{"formula": "orthorhombic vanadium niobium carbide VNbC2", "sg": "Imma", "xc": "PET-OMat-S (machine-learned potential)", "vt (polycrystal) [km s⁻¹]": 5.087, "Debye temperature from elastic constants [K]": 772.0}
{"formula": "cubic molybdenum cobalt silicide MoCoSi", "sg": "F-43m", "xc": "DFT (PBEsol)", "vt (polycrystal) [km s⁻¹]": 3.499, "Debye temperature from elastic constants [K]": 486.6}
{"formula": "SnSi3C2Ge2", "sg": "Cm", "xc": "GFN1-xTB (tight binding)", "vt (polycrystal) [km s⁻¹]": 3.500, "Debye temperature from elastic constants [K]": 452.4}
{"formula": "rutile-type NiF2", "lab value": "transverse speed of sound = 3.088 km/s (rutile, 300 K, isotropic Hill average from single-crystal elastic constants, ultrasonic pulse), Debye temperature = 461.9 K (rutile, 300 K, from elastic constants, from Hill average sound velocities at room temperature, ultrasonic pulse)", "xc": "r2SCAN meta-GGA", "vt (polycrystal) [km s⁻¹]": 2.967, "Debye temperature from elastic constants [K]": 446.6}